- Mg2ZnO3 (P4/mmm), Cd substituting for Zn, 1 in 8: DFT (PBEsol) theoretical max. energy gap near EF 1.601 eV, theoretical electronic gap between occupied and empty levels 1.601 eV
- BaBi2O4 (R-3m), sheet, 1 layer: DFT (PBEsol) electron affinity 1.67 eV
- RbKMnF₆ (#216): r²SCAN+rVV10 highest spin magnetic moment among all atomic sites 2.564 Bohr magnetons
- ZrGe₂N₄ (#9): DFT (PBEsol) Hill-averaged shear modulus GH 90.17 GPa, Young's modulus E in the Hill approximation 226.5 GPa, Poisson's ratio (Voigt–Reuss–Hill average) 0.256
- ZrTaAlC (#186), (10-10) surface, 13.7 Å thick: HSE12s electronic density of states near the Fermi level (within about 0.2 eV) 0.467 states/eV per atom
- chalcopyrite ZnGeAs2 (I-42d), Pt substituting for Ge, 1 in 8: hybrid DFT (HSE06) (remark: doubtful: it includes the strain energy of another functional's geometry) substitution energy 1.21 eV
- InGa3Te4 (P63mc), Zn substituting for Ga (site 1 of 3), 1 in 18: rVV10 substitution energy 0.18 eV
- InGa₂AlSe₄ (#156), Al-site Hg (next to 1 In and 3 Se), 1-in-6 replacement: r²SCAN+D3(BJ) (remark: doubtful) net spin magnetic moment per cell 0.125 Bohr magnetons, highest spin magnetic moment among all atomic sites 0.011 Bohr magnetons
- ScCo4Al8 (Immm), Hg substituting for Al (next to 5 Al, 4 Co and 1 Sc), 1 in 16: r²SCAN+SOC (remark: doubtful: it includes the strain energy of another functional's geometry) substitution energy 1.29 eV
- FeN₂ (#58), N-site O, 1-in-16 replacement: DFT (PBEsol) length of lattice vector a 3.822 Å, unit-cell parameter b 4.565 Å, lattice constant c 2.533 Å, mean dopant–nearest-neighbour distance 1.465 Å, relative variation of the volume per atom 0.193 %
- MnAsSe (#14): DFT (LDA) net magnetization 0.30 μB/atom
- Mn₅Si (#123): DFT (r2SCAN) (remark: doubtful: it relaxed to a cell whose proportions differ from the given one's by over 8%) volume per atom 14.1 Å³/atom
- Ba₆RhPd₂Au (#146), Rh-site Mn, 1-in-4 replacement: DFT (PBEsol) substitution energy 2.33 eV
- Mo4S5Se2Te (Pm), sheet, 3 layers: r²SCAN+D3(BJ)-ATM+SOC (remark: doubtful) ionization energy 4.30 eV
- alpha-Li₂O, Li-site Bi, 1-in-32 replacement: hybrid DFT (HSE06) ⟨d⟩ from the doped site to its 4 NNs 2.387 Å, relative variation of the volume per atom 10.46 %
- Ta₃Ir (#223): DFT (LDA) electronic density of states near the Fermi level (within about 0.4 eV) 0.582 states/eV per atom
- Rh₃CuAl₄ (#47), neutral antisite Al on the Rh sublattice (site 1 of 2), 32-atom host supercell: DFT (PBEsol) electronic density of states near the Fermi level (within about 0.4 eV) 0.355 states/eV per atom
- IrCo (#187), (11-20) surface, 6.6 Å thick: hybrid DFT (HSE06) electronic density of states near the Fermi level (within about 0.2 eV) 0.305 states/eV per atom, spin polarisation near the Fermi level 11.52 %, highest spin magnetic moment among all atomic sites 2.355 Bohr magnetons
- NbW₃Se₄Te₄ (#156), W-site Bi (site 2 of 3), 1-in-9 replacement: r²SCAN+rVV10 length of lattice vector a 3.527 Å, lattice constant c 27.00 Å, ⟨d⟩ from the doped site to its 6 NNs 2.930 Å, relative variation of the volume per atom 3.635 %
- ordered Sr₀.₅Ca₀.₅Si₂ (#164): PET-OMat-S (machine-learned potential) volume per atom 22.5 Å³/atom
- KLi₂AgI₄ (#39): DFT (PBEsol) formation energy per atom -1.13 eV per atom
- α-VIr (Cmmm): DFT (LDA) electronic density of states near the Fermi level (within about 0.4 eV) 0.770 states/eV per atom
- Cr₂GaC (#166), (11-20) surface, 8.5 Å thick: WC electronic density of states near the Fermi level (within about 0.2 eV) 0.809 states/eV per atom, spin polarisation near the Fermi level 30.06 %, highest spin magnetic moment among all atomic sites 2.637 Bohr magnetons
- Ca₂Pd₂Al₄SiGe (#38): DFT (PBEsol) theoretical bandgap 0.00 eV